Simulation summary

At the DFT-HSE06 level, a W-on-Hf substitution in baddeleyite-type HfO2 (charge -1, spin 3/2, about C1 symmetry, nucleus: Hf with 7 O at 2.04 to 2.24 Å, 3.15 Å from the atom with the most spin) (remark: hardly checked against measurements for such a metal; the isotropic part lacks core polarization) shows an isotropic ¹⁷⁷Hf hyperfine coupling a of 7.39 MHz and an axial ¹⁷⁷Hf hyperfine coupling b (A∥ = a + 2b) of 0.17 MHz.